Calculated properties

At the r2SCAN level, YRh₂P₂ [P4/nmm, tetragonal] (-1% uniaxial strain along [001]) shows a cell volume per atom of 15.8 A^3/atom.
At the SevenNet-l3i5 (machine-learned potential) level, barium aluminum niobate [Fm3̄m, cubic] shows a formation enthalpy of -2.88 eV atom⁻¹.
According to PBEsol, SrB₂O₃F₂ [P31m, trigonal] has a cell volume per atom of 9.8 A^3/atom.
At the r2SCAN level, Pt₈Zr [I4/mmm, tetragonal] shows a formation enthalpy of -0.55 eV atom⁻¹.
According to PBEsol, NaScW₂O₈ [P3̄m1, trigonal] has a Hill shear modulus of 13.85 GPa, an E_Hill of 37.59 GPa, an elastic stiffness constant C11 of 104.1 GPa, an elastic stiffness constant C12 of 58.21 GPa and an elastic stiffness constant C13 of 21.87 GPa.
According to r2SCAN+rVV10, C₅H₁₂Te₄ [I4̄, tetragonal] has a theoretical E_g of 2.57 eV.
According to LDA, CsRhSe₂ [R3̄m, rhombohedral] has an electron band mass of 0.28 mₑ.
At the LDA level, PuGa [P4/mmm, tetragonal] (remark: not the ground state) shows a formation enthalpy of -0.44 eV atom⁻¹.
According to TM, BaCo₂Ge [P6₃/mmc, hexagonal] (at 6 GPa) (remark: doubtful) has a total magnetic moment per atom of 0.60 μB/atom.
According to SevenNet-l3i5 (machine-learned potential), Sr4Al6O12S [I-43m] has a compression modulus of 85 GPa.
At the r2SCAN level, TiV₂Mn [Fm3̄m, cubic] (on the lattice of TiV2Mo) (remark: doubtful) shows an average nearest-neighbor distance ⟨d_NN⟩ of 2.667 angstrom and a mean distance d_avg of the 8 nearest atoms from the Mn site of 2.667 angstrom.
According to r2SCAN+D3(BJ), ZrTiSe₆ [P1̄, triclinic] has a theoretical E_g of 0.42 eV.